When Co2 Fe1 Ni1 (P4/mmm) (cell parameters taken from WCo₂Ni) is calculated with PET-OMat-S (machine-learned potential), the shear modulus (VRH average) is 60.41 GPa, the isotropic Young's modulus in the Voigt–Reuss–Hill (VRH) scheme is 160.2 GPa, the elastic tensor component C11 is 203.3 GPa, the elastic tensor component C12 is 113.2 GPa, the elastic tensor component C13 is 142.5 GPa and the elastic tensor component C33 is 181.6 GPa.
We ran MACE-MPA-0 (machine-learned potential) on Ag5 Au1 Cu2 (P1) and found that its shear modulus (VRH average) is 26.69 GPa, its isotropic Young's modulus in the Voigt–Reuss–Hill (VRH) scheme is 73.15 GPa, its maximum zone-centre vibrational frequency of the computational cell is 174.9 cm-1, its energy difference ΔE with respect to the Pmm2 ordered configuration is 10.46 meV/atom, its νH is 0.370 and its polycrystalline longitudinal sound velocity is 3.464 km s⁻¹.
When Co3 Pd5 (Pmm2) is calculated with EAM (force field), the shear modulus (VRH average) is 45.83 GPa, the isotropic Young's modulus in the Voigt–Reuss–Hill (VRH) scheme is 126.8 GPa, the νH is 0.383, the polycrystalline longitudinal sound velocity is 4.729 km s⁻¹, the aggregate shear-wave velocity VS is 2.060 km s⁻¹ and the Debye temperature from elastic constants is 290.0 K.
When Co2 Hf2 In1 Ir2 Zn1 (P-4m2) is calculated with PET-OMat-S (machine-learned potential), the shear modulus (VRH average) is 66.06 GPa, the isotropic Young's modulus in the Voigt–Reuss–Hill (VRH) scheme is 174.6 GPa, the elastic tensor component C11 is 291.1 GPa, the elastic tensor component C12 is 97.44 GPa, the elastic tensor component C13 is 114.9 GPa and the elastic tensor component C33 is 233.4 GPa.
When Mg6AgGa2 (P-62m) (on the lattice of Mg6CuGa2) is calculated with SevenNet-l3i5 (machine-learned potential), the shear modulus (VRH average) is 14.08 GPa, the isotropic Young's modulus in the Voigt–Reuss–Hill (VRH) scheme is 38.82 GPa, the elastic tensor component C11 is 82.73 GPa, the elastic tensor component C12 is 47.48 GPa, the elastic tensor component C13 is 47.15 GPa and the elastic tensor component C33 is 51.89 GPa.
We ran MACE-MPA-0 (machine-learned potential) on Ag1 Co1 In1 Mg1 (P-42m) and found that its shear modulus (VRH average) is 30.36 GPa, its isotropic Young's modulus in the Voigt–Reuss–Hill (VRH) scheme is 81.32 GPa, its elastic tensor component C11 is 104.5 GPa, its elastic tensor component C12 is 74.33 GPa, its elastic tensor component C13 is 77.18 GPa and its elastic tensor component C33 is 93.06 GPa.
We ran EAM (force field) on Co1 Pd5 Pt6 (Cmmm) and found that its shear modulus (VRH average) is 67.46 GPa, its isotropic Young's modulus in the Voigt–Reuss–Hill (VRH) scheme is 186.8 GPa, its νH is 0.385, its polycrystalline longitudinal sound velocity is 4.624 km s⁻¹, its aggregate shear-wave velocity VS is 2.001 km s⁻¹ and its Debye temperature from elastic constants is 276.2 K.
When C2 Cd1 Si1 Ti4 (P-6m2) is calculated with PET-OMAD-S (machine-learned potential), the shear modulus (VRH average) is 78.16 GPa, the isotropic Young's modulus in the Voigt–Reuss–Hill (VRH) scheme is 195.9 GPa, the elastic tensor component C11 is 256.3 GPa, the elastic tensor component C12 is 81.21 GPa, the elastic tensor component C13 is 68.50 GPa and the elastic tensor component C33 is 241.8 GPa.
We ran SevenNet-0 (machine-learned potential) on Cu3 O4 Pb1 (Pc) (remark: doubtful: it relaxed to a cell whose proportions differ from the given one's by over 8%) and found that its shear modulus (VRH average) is 12.18 GPa, its isotropic Young's modulus in the Voigt–Reuss–Hill (VRH) scheme is 34.97 GPa, its νH is 0.436, its polycrystalline longitudinal sound velocity is 3.868 km s⁻¹, its aggregate shear-wave velocity VS is 1.306 km s⁻¹ and its Debye temperature from elastic constants is 186.1 K.
When Au8 Fe3 (C2/m) (cell parameters taken from Fe₃Pd₈) is calculated with SevenNet-l3i5 (machine-learned potential), the shear modulus (VRH average) is 39.71 GPa, the isotropic Young's modulus in the Voigt–Reuss–Hill (VRH) scheme is 114.4 GPa, the νH is 0.440, the polycrystalline longitudinal sound velocity is 4.550 km s⁻¹, the aggregate shear-wave velocity VS is 1.486 km s⁻¹ and the Debye temperature from elastic constants is 205.8 K.
We ran Stillinger-Weber (force field) on Cd1 Hg3 S7 Zn3 (R3m) and found that its shear modulus (VRH average) is 30.59 GPa, its isotropic Young's modulus in the Voigt–Reuss–Hill (VRH) scheme is 81.69 GPa, its elastic tensor component C11 is 130.1 GPa, its elastic tensor component C12 is 60.37 GPa, its elastic tensor component C13 is 58.21 GPa and its elastic tensor component C33 is 129.5 GPa.
When Co3 Nb1 Ni2 (P4/mmm) is calculated with MACE-MPA-0 (machine-learned potential), the shear modulus (VRH average) is 80.71 GPa, the isotropic Young's modulus in the Voigt–Reuss–Hill (VRH) scheme is 213.7 GPa, the elastic tensor component C11 is 332.7 GPa, the elastic tensor component C12 is 103.1 GPa, the elastic tensor component C13 is 179.7 GPa and the elastic tensor component C33 is 230.1 GPa.
We ran MACE-MPA-0 (machine-learned potential) on As1 La1 Pd6 (P4/mmm) and found that its shear modulus (VRH average) is 30.45 GPa, its isotropic Young's modulus in the Voigt–Reuss–Hill (VRH) scheme is 84.80 GPa, its elastic tensor component C11 is 162.5 GPa, its elastic tensor component C12 is 108.5 GPa, its elastic tensor component C13 is 118.9 GPa and its elastic tensor component C33 is 166.6 GPa.
We ran EAM (force field) on Cu3 Fe1 Ni3 (R3m) and found that its shear modulus (VRH average) is 62.12 GPa, its isotropic Young's modulus in the Voigt–Reuss–Hill (VRH) scheme is 162.5 GPa, its elastic tensor component C11 is 256.0 GPa, its elastic tensor component C12 is 98.89 GPa, its elastic tensor component C13 is 72.46 GPa and its elastic tensor component C33 is 270.0 GPa.
We ran PET-OMat-S (machine-learned potential) on Ni1 Pd4 Ru1 (Amm2) and found that its shear modulus (VRH average) is 55.14 GPa, its isotropic Young's modulus in the Voigt–Reuss–Hill (VRH) scheme is 149.9 GPa, its νH is 0.359, its polycrystalline longitudinal sound velocity is 4.720 km s⁻¹, its aggregate shear-wave velocity VS is 2.212 km s⁻¹ and its Debye temperature from elastic constants is 304.9 K.
When B2 Cu2 S1 Se3 (Pc) is calculated with MACE-MPA-0+D3(BJ) (machine-learned potential), the shear modulus (VRH average) is 37.38 GPa, the isotropic Young's modulus in the Voigt–Reuss–Hill (VRH) scheme is 99.97 GPa, the maximum zone-centre vibrational frequency of the computational cell is 556.9 cm-1, the configurational energy relative to the ordered C2 structure containing 50% unlike pairs is 3.960 meV/atom, the νH is 0.337 and the polycrystalline longitudinal sound velocity is 5.329 km s⁻¹.